Calculated properties

compound  case  method  remark  segregation energy at the most stable site, relative to an interstitial site in bulk RuAl (negative = favourable) [eV]
interstitial F at the Σ5 (310)[001] symmetric tilt grain boundary in CsCl-type RuAl  one solute atom per 0.84 nm²  GGA-PBEsol  not checked against measurements  -2.66